r²SCAN+rVV10 predicts that Lu-doped zinc-blende GaN (8.33% of cations replaced) (fully relaxed, single Ga44Lu4N48 SQS) (remark: not checked against measurements) has a total energy relative to the wurtzite structure of 23.4 meV per formula unit.

ωB97X-D3(BJ) gives the vapor-phase ligand metathesis of MoOCl3 with BH3 giving MoH(O)Cl2 and BH2Cl a Mo-H distance (new bond, first product) of 1.66 Å, a Mayer bond index for the Mo-H bond formed in the first product of 0.95 and a q_Hirshfeld(Mo) in product 1 of 0.72 e.

DFT-PBEsol predicts that the band of the Si-O stretch of OH bonded to Si (mixed with the motion of the slab's own bonds; the higher in wavenumber of 2 such; one mode per cell) at the reacting site after the step O-H* + SiMe2(NMe2)2 → O-SiMe2(NMe2)* + HNMe2 on Q³ α-cristobalite SiO2(101) surface (4.9 SiOH nm⁻²) (1.6 nm² supercell) (remark: the product may have lower forms) has an avg. bond length (stretching bonds) of 1.624 Å.

r²SCAN+rVV10//rev-vdW-DF2 gives Mo(N(CH3)2)3 adsorbed on Si-terminated Mo3Si(110) (remark: the same calculation in rev-vdW-DF2 missed its lab check) a formation energy referenced to solid Mo and gas-phase CH4, NH3 and H2 of 4.48 eV.

PBE0-D3(BJ) predicts that the gas-phase reaction Hf(NEt2)(OMe)3 → HfH(OMe)3 + EtN=CHMe (remark: not checked against measurements) has a reaction enthalpy ΔHr at T = 298 K of 171.0 kJ/mol and a ΔS of reaction at T = 298 K and p = 1 bar of 173 J/(mol K).

scalar-relativistic CCSD(T) gives the isolated neutral Zn–Se diatomic system (most stable electronic state found, E = 0 for the dissociated atoms) (remark: not checked against measurements) an interatomic potential at 0.35 Å of 4508.7 eV, an interatomic potential at 0.4 Å of 3098.4 eV, an interatomic potential at 0.45 Å of 2223.2 eV, an interatomic potential at 0.5 Å of 1625.8 eV, an interatomic potential at 0.6 Å of 902.8 eV and an interatomic potential at 0.7 Å of 531.3 eV.

rev-vdW-DF2 gives Ge in place of one Ta atom 3.7 Å below the N-terminated ε-TaN(10-11) surface (remark: metastable, as a structure with a displaced host atom lies lower) a perpendicular height of germanium measured from the outermost atoms of the clean surface of -3.65 Å, a shift of Ge from its lattice site of 0.12 Å, a distance from the germanium atom to its nearest nitrogen neighbor of 2.17 Å, a net Bader charge of Ge of 0.88 e and a maximum host-atom displacement of 0.49 Å.

DFT-r2SCAN predicts that an O atom (bonded to 1 In and 3 Zn; 3.12 Å from the defect) at an O vacancy (charge 0; the missing O was bonded to 4 Zn; nearest metals Zn at 1.5 Å, Zn at 1.8 Å, Zn at 1.9 Å, Zn at 2.8 Å and Zn at 3.3 Å) in amorphous In-Ga-Zn oxide (In:Ga:Zn = 1:1:4) (remark: not checked against measurements; a learned potential made the glass; with the core hole its sign may differ) has an O 1s BE shift (initial state only) vs. mean O BE of the defect-free film of -0.19 eV and an initial-state O 1s core-level shift (CLS) from the same atom's binding energy in the pristine structure of 0.10 eV.

RPBE predicts that NiAs-type NiBi (P63/mmc) (remark: not checked against measurements) has a (ρ₀λ)_a, constant mean free path of 8.26 ×10⁻¹⁶ Ω m², a ρλ along the c axis at constant λ of 11.6 ×10⁻¹⁶ Ω m² and a directionally averaged resistivity–mean free path product, constant-λ approximation of 9.13 ×10⁻¹⁶ Ω m².

HSE06 on r²SCAN geometries gives a Zn atom (neighbours O at 1.95, 1.97, 1.98 and 2.03 Å; H at 1.74 Å; nearest metal Zn at 2.92 Å; 1.74 Å from the defect) at interstitial H (charge 0; as H on metal; nearest metals Zn at 1.7 Å, Zn at 1.8 Å, In at 3.0 Å, In at 3.1 Å and Zn at 3.2 Å) in amorphous In-Zn oxide (In:Zn = 1:1) (remark: a learned potential made the glass; the structure isn't a minimum in HSE06; this form is never the stable one in HSE06) a l = 0 component of the spin population in the atom's PAW augmentation sphere of -0.015 electrons, a p-electron spin moment of the atom within its PAW sphere of -0.009 electrons and a d-projected spin population within the atomic PAW sphere of 0.075 electrons.

DFT-HSE06 predicts that C at an interstitial site in β-Ga2O3 (μ_tot(q = +3) = 1 μB, μ_tot(q = +2) = 0 μB, q = +3 in a metastable atomic configuration) (remark: one charge is never the lowest (negative U); such energies were too low in their lab check) has a vertical photoluminescence energy for electron capture at charge +3 of 0.96 eV.

ωB97X-D3(BJ) gives the post-reaction complex for the gas-phase ligand metathesis VOCl3 + Al(CH3)3 → VO(CH3)Cl2 + Al(CH3)2Cl (multiplicity: singlet) an entropy relative to the separated reactants at 298 K and 1 bar of -159.7 J/(mol K), an additional inter-reactant O–Al bond distance of 2.01 Å, a MBO of the extra O–Al bond between the two reactants of 0.38 and a Hirshfeld charge of the first reactant fragment of -0.12 e.

ωB97M-V/SMD//B3LYP-D4 with 12 explicit outer waters gives the reaction [SiO2(OH)2]²⁻ + C2H6O2 ⇌ [SiO2(C2H5O2)(OH)]²⁻ + H2O in aqueous solution (ligand, in any protonation state: ethylene glycol) (remark: not checked against measurements, and ωB97M-V/SMD's mean absolute error on binding constants is 1.8 log units) a log_10 K (25 °C) of 0.7 and a standard Gibbs free energy change for the reaction at 25 °C of -3.8 kJ/mol.

DD-r²SCAN predicts that B on C's site next to P on Si's site in 4H-SiC (P63mc) (in its lowest form at each charge) (remark: not checked against measurements) has a (0/+1) level relative to the valence band maximum of 0.34 eV, a pressure dependence of the (+1/0) level above EV, d(ET − EV)/dP of 1 meV/GPa and a pressure dependence of the (+1/0) level depth below EC, d(EC − ET)/dP of 2 meV/GPa.

r²SCAN+rVV10 gives Be-doped polar orthorhombic HfO2 (Pca2₁) with Be on 3.12% of cation sites and charge-compensating vacancies on 1.56% of O sites (stress-free, one Hf31BeO63 SQS, monodomain, 1 = long axis, 3 = polarization direction with fluorite as the nonpolar reference) (remark: not checked against measurements) an elastic stiffness coefficient c44 (Voigt notation) of 93 GPa, an elastic stiffness coefficient c55 (Voigt notation) of 90 GPa and an elastic stiffness coefficient c66 (Voigt notation) of 129 GPa.

RPBE predicts that O-vacancy defect near the interface of an amorphous SiO2 film on amorphous InGaZnO4 (model #2) (1.8 Å into the amorphous SiO2 from interface 2, total charge 0, reaction: the O vacancy + H2 → 2 H on its cations) (remark: one path at one site in one model; not checked against measurements) has a ΔE‡ (forward) of 1.96 eV, a reverse reaction barrier of 1.57 eV and an EFS − EIS of 0.38 eV.

one-shot HSE06 on r²SCAN+rVV10 orbitals and geometries gives a substrate-free ZrO2 film 8 cation layers thick, cut parallel to the (011) plane of the monoclinic P21/c crystal (each surface carrying 3 added HF per 38 Å²) (remark: not checked against measurements; sensitive to the arrangement of H; the k-mesh can miss a band edge) an ionization energy averaged over both surfaces of 8.67 eV, a χ (mean of both faces) of 3.04 eV and a calculated band-gap energy (counting any surface states) of 5.6 eV.

ωB97M-V/C-PCM//B3LYP-D4 predicts that the aqueous oxidation of the Si-Ge bond of SiH-Ge at a corner of a ten-atom cage cut from silicon and capped with H, as on a (111) face, with Si elsewhere (a cluster model of SiGe) by H2O2 (with 3 extra water molecules treated explicitly, 1 mol L⁻¹ etchant, oxidation via a multistep mechanism) (remark: this method missed its lab check; in ωB97M-V/SMD it lies below a neighboring minimum, so is no barrier from that side) has a Gibbs energy change at 25 °C on going from the separated reactants to transition state 1 (Si-O formation accompanied by 2 H transfers) of 106.8 kJ/mol.

r²SCAN + a Boltzmann size-effect model gives Pt2Mo-type VNi2 (Immm) (J ⟂ [010] within the (100) surface plane, single crystal, Fuchs-Sondheimer-type diffuse surfaces with p = 0) (remark: not checked against measurements; its bulk resistivity comes from a calculation that missed its lab check) a thin-film resistivity at 295 K and 5 nm thickness of 70.2 μΩ cm, a thin-film resistivity at 295 K and 10 nm thickness of 56.6 μΩ cm and a thin-film resistivity at 295 K and 20 nm thickness of 49.6 μΩ cm.

unimolecular rate theory on ωB97M(2)//PBE0-D3(BJ) predicts that gaseous NiCp2 (N2 bath gas at 100 Pa, reactant at 10 Pa) (remark: the same calculation in ωB97M-V missed its lab check on main-group rates) has a log10(k_max / s⁻¹) for total one-step unimolecular decomposition at 100 °C, with k_max an upper bound of -30.6, a log10(k_max / s⁻¹) for total one-step unimolecular decomposition at 200 °C, with k_max an upper bound of -19.8, a log10(k_max / s⁻¹) for total one-step unimolecular decomposition at 300 °C, with k_max an upper bound of -12.8, a log10(k_max / s⁻¹) for total one-step unimolecular decomposition at 400 °C, with k_max an upper bound of -7.9 and a lower bound on decomposition temperature T_dec, defined by a total one-step unimolecular rate of 0.01 s⁻¹ of 580 °C.

DFT-r2SCAN predicts that an In atom (neighbours O at 2.06, 2.12 and 2.12 Å; nearest metal Zn at 3.10 Å; 1.82 Å from the defect) with the most spin in its sphere at an O vacancy (charge +1; the missing O was bonded to 1 In, 1 Ga and 1 Zn; nearest metals In at 1.8 Å, Zn at 2.0 Å, Ga at 2.8 Å, In at 3.6 Å and Zn at 4.0 Å) in amorphous InGaZnO4 of low density (4.75 g/cm³) (remark: a learned potential made the glass; this form is never the stable one in HSE06) has a l = 0 component of the spin population in the atom's PAW augmentation sphere of 0.130 electrons, a p-electron spin moment of the atom within its PAW sphere of 0.105 electrons and a d-projected spin population within the atomic PAW sphere of 0.002 electrons.

rev-vdW-DF2//r²SCAN+rVV10 predicts that MoCl5 adsorbed on a full inhibitor layer of acetylacetone (enol) (bound by Hacac → C5H7O2* + ½ H2; 2.7 per nm²) on clean (110) surface of tungsten (1.48 nm² surface unit cell) (remark: not checked against measurements; the inhibitors move aside, over an unknown barrier) has a molecular E_ads, negative for exothermic adsorption of -1.18 eV.

transition-state theory on PBE0-D3(BJ) gives the gas-phase reaction AlH2(iBu) → AlH3 + Me2C=CH2 (remark: not checked against measurements; the saddle lies below the separated products) a lg(k∞/s⁻¹) at T = 200 °C of 2.8, a lg(k∞/s⁻¹) at T = 300 °C of 4.5 and a lg(k∞/s⁻¹) at T = 400 °C of 5.8.

B3LYP-D4/C-PCM with no outer waters gives [Ce(HO2)(H2O)7]³⁺(aq) (distorted capped square antiprismatic, singlet, ligand bound by 1 O and 1 OH, protonated at coordinated O; ligand, in any protonation state: peroxide) a d(Ce–O_ligand) of 2.157 Å, a bond length from Ce to the ligand's OH of 2.484 Å, a length of the shortest Ce–OH₂ bond of 2.459 Å and a longest Ce–water bond distance of 2.529 Å.